First-principles data

C₃H₅LiO₂ (space group P2₁/c), hole transport by r2SCAN+SOC (remark: The holes are so heavy that they may hop rather than move in bands, which the calculation assumes) → thermoelectric power at 600 K and a carrier density of 1e+18 cm⁻³ 879 uV/K, thermoelectric power at 600 K and a carrier density of 1e+19 cm⁻³ 681 uV/K, thermoelectric power at 600 K and a carrier density of 1e+20 cm⁻³ 482 uV/K, thermoelectric power at 600 K and a carrier density of 1e+21 cm⁻³ 285 uV/K
tetragonal TlInTe2 (space group I4/mcm), electrons by HSE06+SOC → thermoelectric power at 600 K and a carrier density of 1e+18 cm⁻³ -583 uV/K, thermoelectric power at 600 K and a carrier density of 1e+19 cm⁻³ -386 uV/K, thermoelectric power at 600 K and a carrier density of 1e+20 cm⁻³ -200 uV/K, thermoelectric power at 600 K and a carrier density of 1e+21 cm⁻³ -60 uV/K